Calculated properties

| compound | space group | system | functional | remark | defect formation energy [eV] |
|---|---|---|---|---|---|
| Pd5BiSe | P4/mmm | neutral Bi monovacancy (V_{Bi}), 28-atom simulation cell, with respect to the elemental phases | TM | doubtful: it includes the strain energy of another functional's geometry | 3.0 |
| Sr2Ir3CuGa4 | P-4m2 | neutral B interstitial, 30-atom cell, from the pure elements | HSE | doubtful: it includes the strain energy of another functional's geometry | 0.7 |
| BaZnO2 | Cmcm | neutral native O interstitial (O_{i}), 32-atom simulation cell, with respect to the elemental phases | r2SCAN+D3(BJ)-ATM | - | 0.5 |
| TaWIr6 | P-6m2 | neutral H interstitial, 24-atom cell, from the pure elements | r²SCAN | - | 0.9 |
| In3Ga3As2Sb4 | P3m1 | neutral native In interstitial (In_{i}), 36-atom simulation cell, with respect to the elemental phases | r²SCAN | doubtful | 1.7 |
| Pb7S2Se2Te3 | P-1 | neutral Pb vacancy (next to 2 Se and 4 Te), 28-atom cell, from the pure elements | LAK | doubtful: it includes the strain energy of another functional's geometry | 2.2 |
| MgSc2Pd3 | P4/mmm | neutral Pd vacancy (next to 4 Mg, 6 Pd and 4 Sc), 24-atom cell, from the pure elements | r2SCAN+rVV10 | doubtful: it includes the strain energy of another functional's geometry | 2.1 |
| ScCu2Zn10 | P-1 | neutral Zn monovacancy (V_{Zn}) (14-fold site), 26-atom simulation cell, with respect to the elemental phases | GGA-PBEsol | - | 1.2 |
| W5Mo3 | P4/mmm | neutral Mo monovacancy (V_{Mo}) (site 2 of 2), supercell of 32 atoms, under molybdenum-rich conditions | r²SCAN | - | 3.9 |
| ZrV4W | F-43m | neutral vanadium monovacancy (v_{V}), 24-atom simulation cell, with respect to the elemental phases | HSE | doubtful: it includes the strain energy of another functional's geometry | 2.8 |
| MgCd6HgTe8 | P1 | neutral native Hg interstitial (Hg_{i}), 32-atom simulation cell, with respect to the elemental phases | GGA-PBEsol | - | 1.0 |
| NbMo3Se8 | P-6m2 | neutral Se monovacancy (V_{Se}) (site 4 of 4), 36-atom simulation cell, with respect to the elemental phases | r2SCAN+D3(BJ) | - | 3.3 |
| Ag5Al7 | P2/m | neutral Ag-on-Al antisite (Ag_{Al}) (next to 2 Ag and 10 Al), supercell of 24 atoms, under aluminum-rich conditions | r²SCAN | doubtful | 0.0 |
| LiBaAlF6 | P312 | neutral F monovacancy (V_{F}), 27-atom simulation cell, with respect to the elemental phases | BLYP+D3 | - | 7.0 |
| MoVS3Te | P-6m2 | neutral S vacancy (site 3 of 3), 36-atom cell, from the pure elements | rVV10 | - | 1.4 |
| ZrTi3V2Si6 | Pm | neutral Si vacancy (next to 4 Si and 8 Ti), 24-atom cell, from the pure elements | r²SCAN | - | 1.7 |